Calculated properties

At the HSE06 level, tetragonal Ag2CdSiSe4 (I-42m, tetragonal) (uniaxially strained by +1% along [001]) shows a lowest optical-branch frequency at the BZ center (negative for an imaginary mode) of 34.24 cm^-1.
Measurements on unstrained CaO (Fm-3m) find an electronic permittivity of 3.28 (square of refractive index). Measurements on unstrained CaO (cubic, Fm-3m) find a refractive index of 1.8396 (single crystal, at 589 nm, 298 K). At the N12 level, rock-salt CaO (Fm-3m) (+1.6% biaxial strain in the (111) plane, other dimensions held) shows a mean high-frequency relative permittivity of 3.680, a n_avg (long-wavelength limit, mean over directions) of 1.918 and a birefringence n_∥ − n_⊥ relative to the optic axis of -0.008.
At the PBEsol level, Hf2ZrCuN (P4/mmm) shows a cell volume per atom of 16.4 Å^3/atom.
At the DD-RSH-CAM+SOC level, orthorhombic barium calcium sulfide Ba3CaS4 (Cmmm, orthorhombic) shows a theoretical band gap E_g of 3.71 eV.